{"formula": "Hf₂GeS₄Se₂", "sg": "Cm", "xc": "rVV10", "formation energy per atom [eV per atom]": -1.06}
{"formula": "YHfN", "sg": "P6̄m2", "xc": "PBEsol", "B_0 [GPa]": 121}
{"formula": "Y₂CS", "sg": "R3m", "case": "(112̄0) in-plane biaxial strain of -1.5%", "xc": "r2SCAN", "calculated band gap [eV]": 0.59}
{"formula": "NaVCl₃", "sg": "P6₃/mmc", "xc": "PBEsol", "remark": "not the ground state; doubtful: it relaxed to a cell whose proportions differ from the given one's by over 8%", "mean atomic volume [A^3/atom]": 22.2}
{"formula": "ordered Cs₀.₅Rb₀.₅Te", "sg": "Pmc2₁", "case": "(001) in-plane biaxial strain of +1%", "xc": "HSE06", "longest center-to-vertex distance in the Rb coordination polyhedron [angstrom]": 4.415}
{"formula": "TiMoRu", "sg": "P4/nmm", "xc": "PBEsol", "remark": "without LO-TO splitting", "highest-frequency Γ mode without LO–TO splitting [cm^-1]": 302}
{"formula": "SrSn₂", "sg": "Pnma", "xc": "HSE06", "mean atomic volume [A^3/atom]": 33.4}
{"formula": "AuCd-type MoPt", "xc": "PET-OMAD-S (machine-learned potential)", "mean atomic volume [A^3/atom]": 14.9}
{"formula": "TiNiCuZn", "sg": "F4̄3m", "xc": "PET-OMat-S (machine-learned potential)", "remark": "without LO-TO splitting", "highest-frequency Γ mode without LO–TO splitting [cm^-1]": 252}
{"formula": "BaPdCuGa", "sg": "R3m", "case": "(0001) in-plane biaxial strain of +1.5%", "xc": "r2SCAN", "lowest zone-center optical phonon frequency (negative if imaginary) [cm^-1]": 44.55}
{"formula": "Mg₂NiN₂", "sg": "C2/m", "xc": "PBEsol+DMFT", "largest long-lived d-shell local moment in the paramagnetic state [μB]": 0.058, "max. instantaneous d moment [μB]": 1.053, "quasiparticle mass enhancement": 1.261}
{"formula": "NbRh₄Al₅", "sg": "P4/mmm", "xc": "BEEF-vdW", "average DOS within approximately ±0.2 eV of the Fermi level [states/eV per atom]": 0.331}